DFT (r2SCAN) run on wurtzite AlN (P63mc), Zr migration by the interstitial mechanism, path: the lowest for long-range travel within one plane, charge +2 (remark: not checked against measurements) finished: lowest principal value of the migration dipole tensor, P_saddle − ⟨P_ground⟩ with the ground state averaged over its orientations (positive when it dilates the lattice) = -8.1 eV, intermediate principal value of the saddle-point elastic dipole tensor relative to the orientation-averaged ground state (positive = expansive) = -4.2 eV, highest principal value of the activation elastic dipole tensor (saddle point minus orientation-averaged ground state, positive for expansion) = 2.1 eV
DFT (LDA) run on polar orthorhombic HfO₂ (space group 29) with cation-site Gd at 6.25% and compensating O vacancies on 1.56% of the O sublattice, (111) film at -1% biaxial strain, one quasi-random Hf30Gd2O63 cell (remark: not checked against measurements) finished: unit-cell edge length a = 5.172 Å, b lattice parameter = 4.979 Å, c = 5.022 Å
ωB97X-D3(BJ) run on gas-phase reaction CH3CH2OH + SiF(OSiH3)3 → HF + Si(OSiH3)3(OCH2CH3), second reactant: a molecular model of a fluoride; surface modeled: silica finished: entropy of the singlet transition state relative to the separated reactants at 298 K and 1 bar = -207.7 J/(mol K), change in zero-point energy on going from the free reactants to the singlet transition state = 3.4 kJ mol⁻¹
r2SCAN-D4//ωB97X-D3(BJ) run on the gas-phase dissociation (SiMe2OMe)2O → CH3Si(O)(CH3)OCH3 + SiMe2(OMe), parent molecule: 1,3-dimethoxytetramethyldisiloxane (remark: not checked against measurements) finished: dissociation energy at 0 K = 5.72 eV
ωB97M-V/SMD//B3LYP-D4 run on first intermediate in the cleavage of the Ge–O bond of the GeO₂ cluster model GeCl₃-OGeH₃ by H₃PO₄ in aqueous solution, 3 further explicit waters, etchant at 1 mol/L, associative path; at this point: adduct finished: Wiberg bond order (WBO) of the germanium–oxygen bond to the leaving group = 0.75, IAO-derived charge of the germanium center = 1.27 e, q_IAO(leaving O) = -0.90 e
transition-state theory on optB88-vdW//r2SCAN+rVV10 run on clean W(110) surface, reaction Hf(OtBu)4 → C16H35HfO4* + H* (by C-H scission; Hf(OtBu)4 = tetrakis(tert-butoxo)hafnium) at a full inhibitor layer of (dimethylamino)trimethylsilane (bound by SiMe3(NMe2) → SiC5H14N* + ½ H2; 2.0 per nm²), 1.48 nm² cell, gas at 10 Pa (remark: not checked against measurements; with estimated vibrations) finished: activation energy for reaction out of the adsorbed state from the Arrhenius equation at 250 °C = 1.71 eV, log10 k_fwd (k_fwd in s⁻¹, adsorbed reactant) at 250 °C = -6.7, log10 of the reverse rate constant in s⁻¹ at 250 °C = 3.1, log10 of the reactive sticking coefficient at 250 °C = -18.2
PBE0-D3(BJ) run on gas-phase reaction BH2(OiPr) → BH2 + OiPr (remark: not checked against measurements) finished: bond dissociation energy at 298 K (as an enthalpy) = 575.2 kJ mol⁻¹, reaction entropy at 298 K and 1 bar = 169 J/(mol K)
PBE0-D3(BJ)//ωB97X-D3(BJ) run on reaction SiF(SH)(g) + e⁻ → SiF⁺(g) + SH⁻(g) + e⁻ (remark: not checked against measurements) finished: thermodynamic threshold energy at 0 K = 9.05 eV
HSE06-D3(BJ)//r2SCAN+rVV10 run on amorphous MoO3 with 4.1 OH per nm² (a model of molybdenum's native oxide), reaction O-[C6H11]* + HfCl4 → O-HfCl3* + [C6H11]Cl at a full inhibitor layer of 3-hexyne (bound by hexyne + H* → C6H11*; 2.7 per nm²), 1.46 nm² cell (remark: not checked against measurements; one patch of a glass that a learned potential made; other bonds change too) finished: adsorbed-product state energy with respect to the isolated reactants = -0.67 eV, overall energy change of reaction from isolated reactants to isolated products = -0.36 eV
r2SCAN-D4/SMD//B3LYP-D4 run on Ge-Ge bond oxidation by aqueous peracetic acid (Ge cluster model Ge(GeH₃)₃-GeH₃), 3 further explicit waters, etchant at 1 mol/L, one-step oxidation (remark: this method missed its lab check; B3LYP-D4 and ωB97M-V disagree, so the saddle may be misplaced; ωB97M-V's barriers for Ge and SiGe are far above those from measured etch rates) finished: ΔG‡ at 25 °C (maximum rise in G from the reactants or any prior minimum) = 94.1 kJ mol⁻¹, log10 of the per-bond transition state theory rate in s⁻¹ at 25 °C in 1 M etchant = -3.7
detailed balance with unit sticking on RPBE//rev-vdW-DF2 run on H₂O adsorbed on the Ru(0001) surface (remark: the same calculation in rev-vdW-DF2 missed its lab check on binding energies) finished: lg(k_des/s⁻¹) at T = 200 °C = 13.7, lg(k_des/s⁻¹) at T = 300 °C = 13.8, lg(k_des/s⁻¹) at T = 400 °C = 13.9
HSE06 on r2SCAN geometries run on low-density a-InGaZnO₄ model with ρ = 5.53 g·cm⁻³, O atom (bonded to 1 In, 1 Ga and 1 Zn; 3.08 Å from the defect) at interstitial H (charge +1; as a hydroxyl; nearest metals Ga at 2.4 Å, In at 2.7 Å, Ga at 2.8 Å, Zn at 2.9 Å and Ga at 2.9 Å) (remark: such values missed their lab check; a learned potential made the glass) finished: ¹⁷O NMR quadrupolar coupling parameter C_Q = 5.33 MHz